formula & space group & method & theoretical band gap [eV] \\
\hline
ScBrI$_{2}$ & C2/m, monoclinic & DSH & 3.3 \\